Simulation summary

Task: estimate the r2SCAN+rVV10 result for the Im-3m Cs (100)/Fm-3m Ir (100) interface.
Answer: W_sep 1.75 J/m2, shortest distance across the interface 3.26 Å and contact potential difference -3.67 eV